{"compound": "dissociation of gas-phase WF5(NiPr2)⁺ into WF4(NiPr2)⁺ and F", "method": "ωB97M-V//ωB97X-D3(BJ)", "remark": "not checked against measurements; the ion is at best metastable", "dissociation energy at 0 K [eV]": 2.88}
{"compound": "polar orthorhombic (Pca21) HfO2 with Se on 3.12% of the anion sites", "system": "stress-free, Hf32O62Se2 cell", "method": "r2SCAN+rVV10", "volume per cation site [Å³]": 33.82, "mean polar displacement of the anions from their fluorite sites [Å]": 0.334}
{"compound": "a Ge dangling bond (backed by two Ge and one O) near the interface of GeO2 on Ge(001)", "system": "0.9 Å into the Ge from interface 1, total charge 0, reaction: among the atoms of Ge-Cl + H2O, a step that breaks Ge-Cl and O-H and forms Ge-O, Ge-Cl, Ge-O and O-H", "method": "hybrid DFT (HSE06)", "remark": "one path at one site in one model; a more direct path may be much lower; may include a change elsewhere in the stack; not checked against measurements", "forward barrier [eV]": 0.73, "reverse barrier [eV]": 0.84}
{"compound": "amorphous In-Ga-Zn oxide (In:Ga:Zn = 10:1:1)", "system": "O atom (neighbours In at 2.11 Å (which has 5 O), In at 2.20 Å (5 O), In at 2.21 Å (5 O), In at 2.30 Å (4 O); 2.7 Å from the defect) at an O vacancy (charge 0; the missing O was bonded to 4 In; nearest metals In at 1.5 Å, In at 1.9 Å, In at 2.4 Å, In at 2.6 Å and In at 3.7 Å)", "method": "r2SCAN with half a core hole", "remark": "such values missed their lab check; a learned potential made the glass; includes a lasting rearrangement of the glass", "shift of the onset of the O K-edge absorption (relative to the same atom without the defect) [eV]": -0.47, "shift of the centroid of the O K-edge absorption (relative to the same atom without the defect) [eV]": -0.30}
{"compound": "C", "space_group": "Fd-3m", "system": "Ir on C's site, charge 0, spin 1/2, about C3v symmetry, nucleus: C with 4 C at 1.51 to 1.55 Å, 3.83 Å from the atom with the most spin, mean of 3 alike", "method": "PBEsol on HSE06 geometries", "isotropic ¹³C hyperfine coupling a [MHz]": 36.8, "axial ¹³C hyperfine coupling b (A∥ = a + 2b) [MHz]": 2.74, "net spin on the atom (in its Voronoi cell) [electrons]": 0.026}
{"compound": "amorphous Ga-Zn-O with Ga:Zn = 1:2", "system": "O atom (bonded to 1 Ga and 3 Zn; to 4 Zn without the defect; 3.75 Å from the defect) at interstitial H (charge +1; as a hydroxyl; nearest metals Zn at 2.3 Å, Zn at 2.4 Å, Ga at 2.6 Å, Zn at 2.7 Å and Zn at 3.1 Å)", "method": "DFT (r2SCAN)", "remark": "such values missed their lab check; a learned potential made the glass; includes a lasting rearrangement of the glass", "quadrupole coupling C_Q of ¹⁷O [MHz]": -2.14, "field-gradient asymmetry η": 0.30}
{"compound": "the reaction Ru(MeCp)2* → Ru(cyclo[C(CH2)CHCHCHCH])(MeCp)* + H* on Ru(0001) precovered with 7.5 O per nm²", "system": "1.59 nm² cell", "method": "RPBE//rev-vdW-DF2", "remark": "the barrier may be too high, as the path starts above the reactants' lowest state; the reactant is unbound in this method, so this means little", "activation barrier from the adsorbed reactant [eV]": 1.14}
{"compound": "bare m-WO3(001) surface", "system": "etch step SOCl2(g) → 2 Cl (each on 1 W) + SO (on 1 O) (SOCl2 breaking its S-Cl bond), in-plane supercell area: 1.08 nm2", "method": "r2SCAN+rVV10", "remark": "not checked against measurements", "adsorption energy before reaction (negative if bound) [eV]": -0.67, "reaction energy (from the separated reactants to the product) [eV]": -0.70}
{"compound": "silicon carbide (SiC)", "space_group": "P6_3mc", "system": "Nb_Si at the Si core of the basal-plane 90° Shockley partial dislocation, 4H polytype, Burgers vector 1/3⟨1-100⟩, line along ⟨11-20⟩, glide plane (0001), core structure: glide set, with the double-period reconstruction, one defect per 12.3 Å of line", "method": "dielectric-dependent r2SCAN hybrid on r2SCAN geometries", "remark": "the same calculation in r2SCAN missed its lab check in Si", "binding energy to the dislocation (positive if they attract, charge +1) [eV]": 1.05}
{"compound": "gallium(III) nitride (GaN)", "system": "Mn dopant on a Ga site next to a Li dopant on a Ga site, charge +1, spin 1/2, about Cs symmetry, nucleus: Mn with 4 N at 1.72 to 1.83 Å, part of the defect and with the most spin", "method": "PBEsol on HSE06 geometries", "remark": "transition-metal guests' couplings missed their lab check; the ground state is unsure; may not be the lowest state of this charge; may be spin-contaminated; the orbital term is left out, and may be large", "isotropic ⁵⁵Mn hyperfine coupling a [MHz]": -167, "axial ⁵⁵Mn hyperfine coupling b (A∥ = a + 2b) [MHz]": -37.7}
{"compound": "Sn interstitial in a-Zr2Al2O7", "system": "cell average, taking the minimum-energy configuration from each cell", "method": "HSE06 on r2SCAN geometries", "remark": "not checked against measurements; a learned potential made the glass", "transition level above valence band (+4/+2) [eV]": 2.77}
{"compound": "initially bare Ir(100), after adsorbing 13.6 S per nm²", "system": "removal of one surface atom as Ir(g), 1.18 nm² cell", "method": "rev-vdW-DF2//r2SCAN+rVV10", "remark": "not checked against measurements; a rebuilt layer, which a real surface needn't reach; an upper bound", "removal energy (at the easiest site found, with any ligands taken from the surface) [eV]": 7.79}
{"compound": "MoCl5(g) + 39/4 SiH2I2(g) → MoSi2(s) + 5/4 SiCl4(g) + 13/2 SiHI3(g) + 13/2 H2(g)", "method": "ωB97M(2) with measured sublimation enthalpies and rev-vdW-DF2's formation energy of the solid", "remark": "the same calculation in ωB97M-V missed its lab check", "reaction enthalpy at 298 K [eV]": -6.39}
{"compound": "reaction Ni(tmeda)Cl* → Ni(tmeda)* + Cl* on Ni(111)", "system": "tmeda: tetramethylethylenediamine", "method": "optB88-vdW//rev-vdW-DF2", "remark": "the same calculation in rev-vdW-DF2 missed its lab check", "activation barrier from the adsorbed reactant [eV]": 0.05}
{"compound": "CH3CH(CH3)N* dissociation to CH3C(CH3)N* and H* on NiSi(010) with mixed Ni/Si termination (indexed with b < a < c)", "method": "rev-vdW-DF2", "remark": "this method missed its lab check", "activation barrier from the adsorbed reactant [eV]": 1.03}
{"compound": "isolated slab with 6 metal-atom layers built from bulk P21/c Hf0.5Zr0.5O2 in the (001) orientation", "system": "Hf and Zr in alternate planes, 2×1 cell, bare, doped with 1 La for Hf and 1 interstitial H per 53 Å² cell, dopants in the outermost cation layer at the face with the lower vacuum level before doping", "method": "r2SCAN on r2SCAN+rVV10 geometries", "remark": "not checked against measurements", "solution energy (taking up hexagonal La2O3 and H2O and giving off monoclinic HfO2) [eV per La]": -2.233, "change on doping in the vacuum-level step (face with the higher vacuum level before doping minus face with the lower vacuum level before doping) [eV]": 0.55}
{"compound": "amorphous multicomponent oxide with In, Ga and Zn cations in a mole ratio of 1:1:2", "system": "Ga atom (bonded to 4 O; 3.04 Å from the defect) at interstitial H (charge -1; as a hydroxyl; nearest metals Zn at 2.4 Å, Zn at 2.5 Å, Zn at 2.5 Å, Ga at 2.5 Å and Zn at 2.9 Å)", "method": "HSE06 on r2SCAN geometries", "remark": "such values missed their lab check; a learned potential made the glass; it may ionize in a larger cell; metals trap two of the electrons, and in HSE06 such forms are almost never as stable as charge +1", "quadrupole coupling C_Q of ⁷¹Ga [MHz]": 10.3}
{"compound": "gaseous AsOBr", "system": "name: bromooxoarsenic", "method": "binary-encounter-Bethe (BEB) theory on G0W0 levels//ωB97X-D3(BJ)", "remark": "not checked against measurements", "electron-impact ionization rate coefficient (Maxwellian electrons, kT = 2 eV) [m³/s]": 2.3e-16, "electron-impact ionization rate coefficient (Maxwellian electrons, kT = 3 eV) [m³/s]": 2e-15, "electron-impact ionization rate coefficient (Maxwellian electrons, kT = 5 eV) [m³/s]": 1.3e-14, "electron-impact ionization rate coefficient (Maxwellian electrons, kT = 10 eV) [m³/s]": 6.8e-14}
{"compound": "Al(CH3)F2* dissociation to Al(CH3)F* + F* at the (100) surface of rhodium", "method": "rev-vdW-DF2", "Al-F distance in the transition state (breaking bond) [Å]": 2.50, "magnitude of the transition state's imaginary frequency (rigid slab) [cm-1]": 159, "net Bader charge on the adsorbate in the transition state [e]": 0.00, "zero-point correction to the forward barrier [eV]": -0.03}
{"compound": "aluminum nitride (AlN)", "system": "Ti dopant on an Al site next to a Sc dopant on an Al site, charge 0, spin 1/2, about Cs symmetry, nucleus: Al with 4 N at 1.85 to 1.90 Å, 3.19 Å from the atom with the most spin, mean of 2 alike", "method": "r2SCAN on HSE06 geometries", "quadrupole coupling eQVzz/h of ²⁷Al [MHz]": 2.46, "net spin on the atom (in its Voronoi cell) [electrons]": 0.005}
{"compound": "ordered Hf0.5Zr0.5O2", "space_group": "Pc", "system": "H interstitial next to an Al dopant on a Zr site, net magnetization 1 μB (q = -1), 0 μB (q = -2), metastable geometry for q = -2", "method": "DD-r2SCAN", "remark": "one charge is never the lowest (negative U)", "mass-weighted displacement ΔQ between the charge states (-1/-2) [amu^½ Å]": 2.68, "largest displacement of an atom between the charge states (-1/-2) [Å]": 0.16}
{"compound": "alpha-Al2O3", "space_group": "R-3c", "system": "Au on Al's site, charge +1, spin 1/2, about C1 symmetry", "method": "r2SCAN on HSE06 geometries", "net spin on all the Al atoms [electrons]": 0.00, "net spin on all the Au atoms [electrons]": 0.40, "net spin on all the O atoms [electrons]": 0.60}
{"compound": "Ga2O3 in the amorphous state", "system": "O atom (neighbours Ga at 1.85 Å (which has 4 O), Ga at 1.87 Å (4 O), Ga at 1.95 Å (5 O); 3.12 Å from the defect) at an O vacancy (charge 0; the missing O was bonded to 3 Ga; nearest metals Ga at 1.6 Å, Ga at 1.7 Å, Ga at 1.8 Å, Ga at 3.2 Å and Ga at 3.4 Å), 1 eV broadening applied, energy calibrant: measured ZnO peak", "method": "r2SCAN with half a core hole", "remark": "such values missed their lab check; a learned potential made the glass", "onset of the O K-edge absorption (where the cross-section reaches 0.25 Mb) [eV]": 532.77, "centroid of the O K-edge absorption (over 528 to 548 eV) [eV]": 539.59, "peak energy of the O K-edge absorption (1st of 3 peaks) [eV]": 534.8, "peak energy of the O K-edge absorption (2nd of 3 peaks) [eV]": 540.2, "peak energy of the O K-edge absorption (3rd of 3 peaks) [eV]": 546.1}
{"compound": "amorphous Ga-Zn-O with Ga:Zn = 1:1", "system": "Ga atom (bonded to 5 O; 3.89 Å from the defect) at an O vacancy holding one H (charge -1; as H on metal; the missing O was bonded to 2 Ga and 1 Zn; nearest metals Zn at 1.7 Å, Ga at 1.9 Å, Zn at 2.5 Å, Zn at 3.0 Å and Ga at 3.1 Å)", "method": "LAK on r2SCAN geometries", "remark": "such values missed their lab check; a learned potential made the glass; metals trap two of the electrons; includes a lasting rearrangement of the glass", "quadrupole coupling C_Q of ⁷¹Ga [MHz]": 20.3}
{"compound": "aqueous-phase deprotonation step [Ge(C3H2O4)2(H2O)2] → [Ge(C3H2O4)2(OH)(H2O)]⁻ + H⁺", "system": "ligand, in any protonation state: malonate", "method": "ωB97M-V/C-PCM//B3LYP-D4 with no outer waters and a literature proton hydration energy", "remark": "the same calculation in ωB97M-V/SMD missed its lab check", "pKa at 25 °C": -8.9}
{"compound": "reactant complex of the gas-phase protolysis TiCp(OH)Cl2 + H2O → TiCp(OH)2Cl + HCl", "system": "multiplicity = 1", "method": "PBE0-D3(BJ)//ωB97X-D3(BJ)", "remark": "not checked against measurements", "enthalpy at 298 K relative to the separated reactants [kJ/mol]": -34.9}
{"compound": "the gas-phase addition MoO2(acac)2 + CH3OH → MoO(CH3O)(acac)2(OH)", "system": "acac: acetylacetonate", "method": "ωB97M-V//ωB97X-D3(BJ)", "Eckart tunneling factor at the highest transition state (100 °C)": 3.8, "Eckart tunneling factor at the highest transition state (200 °C)": 2.1, "Eckart tunneling factor at the highest transition state (300 °C)": 1.7, "Eckart tunneling factor at the highest transition state (400 °C)": 1.4}
{"compound": "monoclinic zirconium oxide", "space_group": "P2_1/c", "system": "Ge dopant on a Zr site next to a Ga dopant on a Zr site, charge 0, spin 1/2, about C1 symmetry, nucleus: O with 1 Ga at 1.91 Å and 2 Zr at 2.21 to 2.25 Å, 2.26 Å from the atom with the most spin", "method": "r2SCAN on HSE06 geometries", "remark": "a lower, rearranged state exists", "quadrupole coupling eQVzz/h of ¹⁷O [MHz]": -4.71, "net spin on the atom (in its Voronoi cell) [electrons]": 0.383}
{"compound": "Si–H bond cleavage in the silicon cluster model Si(SiH3)3-H by OH⁻ in aqueous solution", "system": "4 added explicit waters, c(etchant) = 1 mol/L, along the associative path", "method": "LC-ωPBE-D3(BJ)/SMD//B3LYP-D4", "remark": "this method missed its lab check; the change with temperature is unreliable", "log10 of the Eyring rate per bond in s⁻¹ (80 °C, 1 mol/L of etchant)": -0.2}
{"compound": "strontium titanium oxide (SrTiO3)", "space_group": "Pm-3m", "system": "cleavage along the (111) plane, cubic perovskite, a cut that splits one atomic plane's atoms between the two sides, O outermost on one side and Sr and O on the other", "method": "DFT (r2SCAN)", "remark": "not checked against measurements; in r2SCAN the structure is unstable, or nearly so, even before it's strained; this cut was chosen for its relaxed work, and a flat one may break fewer bonds", "peak traction (in rigid separation) [GPa]": 35.2, "opening at the peak traction [Å]": 0.6}
{"compound": "hydroxyl-covered hexagonal La2O3(0001) bearing 10.0 OH groups per square nanometer", "system": "C atom (in C3H8AlO2; bonded to 3 H and C; one of 2 alike) of the adsorbed product of the step O-AlMe(OiPr)* + H2O → O-Al(OH)(OiPr)* + CH4 (earlier: AlMe2(OiPr) monomer binds at O-H and loses Me as CH4), adsorption density 0.83 nm⁻²", "method": "r2SCAN on r2SCAN+rVV10 geometries", "remark": "one of several forms of this termination; the surface is metastable, as it has a lower form; the product may have lower forms", "Bader charge of C (ground state) [e]": -0.01}
{"compound": "ordered In0.25Al0.75As", "space_group": "P-43m", "system": "W interstitial, chemically ordered alloy, growth conditions giving the lowest formation energy, Δμ(W) = 0 eV with respect to elemental W", "method": "r2SCAN with HSE06 band edges", "remark": "a lower state may be missing; not checked against measurements", "formation energy with Fermi level at valence band top (charge +2) [eV]": 3.02, "formation energy with Fermi level at valence band top (charge +1) [eV]": 3.63, "formation energy with Fermi level at valence band top (charge 0) [eV]": 4.74, "formation energy with Fermi level at valence band top (charge -2) [eV]": 9.73, "formation energy with Fermi level in mid gap [eV]": 4.70}